DFT results

crystal & symmetry & system & functional & remark & result \\
\hline
h-BN & P63/mmc, #194 & Al-B pair (Al_B–B_N) & HSE06 & Al_B–B_N(+4) may not be converged; Al_B–B_N(+3) may not be converged & transition level above valence band (+4/+3) 0.02 eV; transition level below conduction band (+4/+3) 5.53 eV \\
monoclinic Ba2Sc2(B2O5)(BO3)2 & C2/c, #15 & substitutional Mg impurity at the Sc site (Mg_Sc), crystallographic site 4a located at 0, 0, 0 & HSE06 & further charges may be stable & transition level above valence band (0/-1) 0.63 eV; transition level below conduction band (0/-1) 4.69 eV \\
wurtsalt ZnZrN2 & P3m1 & Li on Zn's site & DD-RSH-CAM & - & transition level above valence band (0/-1) 0.00 eV; transition level below conduction band (0/-1) 3.39 eV \\
MgO & Fm-3m & B on Mg's site next to Ti on Mg's site & HSE06 & B_Mg–Ti_Mg(-2) has rearranged away from the named sites; the host may rearrange around B_Mg–Ti_Mg(-2); some electrons of B_Mg–Ti_Mg(-2) may be the host's own; B_Mg–Ti_Mg(-3) can rearrange into a lower defect; B_Mg–Ti_Mg(-3) has rearranged away from the named sites; the host may rearrange around B_Mg–Ti_Mg(-3); some electrons of B_Mg–Ti_Mg(-3) may be the host's own; B_Mg–Ti_Mg can rearrange into a lower defect & transition level above valence band (-2/-3) 6.06 eV; transition level below conduction band (-2/-3) 0.48 eV \\